First-principles data

Within DFT-PBEsol, Zn substituting for Al (next to 6 Al, 1 Cu and 4 Pt) in PtCuAl3 (space group P-3m1) (1 in 18) is found to have a density of states N(E) averaged over approximately E_F ± 0.4 eV of 0.179 states/eV per atom. Fe substituting for Mo in TaMoS2Se2 (space group P-6m2) (under -3% of biaxial strain in the (0001) plane (on the ordered crystal's own axes), 1 in 4) was studied in PBE+D3(BJ), where its density of states N(E) averaged over approximately E_F ± 0.4 eV equals 0.600 states/eV per atom, its spin polarization ratio near the Fermi energy equals 13.49 %, its net magnetic moment of the simulation cell (spin only) equals 1.191 μ_B and its largest local magnetic moment (spin contribution) equals 1.538 μ_B. Within DFT (r2SCAN), P substituting for N (next to 2 Nb and 3 Ta) in TaNbN2 (space group P-6) (1 in 18) is found to have a density of states N(E) averaged over approximately E_F ± 0.4 eV of 0.131 states/eV per atom. La substituting for Hf in HfWO4 (space group P4/mmm) (1 in 4) was studied in DFT (r2SCAN), where its density of states N(E) averaged over approximately E_F ± 0.4 eV equals 0.488 states/eV per atom. Within DFT-PBE, the point defect Ba_{Nb}⁰ in BaSrNb2O6 (space group P4/mmm, #123) (30-atom cell) is found to have a density of states N(E) averaged over approximately E_F ± 0.4 eV of 0.199 states/eV per atom. The point defect v_{Mo}⁰ (site 4 of 4) in MoSTe (space group P3m1, #156) (36-atom cell) was studied in DFT (LDA), where its density of states N(E) averaged over approximately E_F ± 0.4 eV equals 0.266 states/eV per atom. AlBNSb (space group R3m, #160) was studied in DFT (r2SCAN), where its density of states N(E) averaged over approximately E_F ± 0.4 eV equals 0.116 states/eV per atom. VMo3N4 (space group P-3m1, #164) was studied in DFT-PBE, where its density of states N(E) averaged over approximately E_F ± 0.4 eV equals 0.419 states/eV per atom.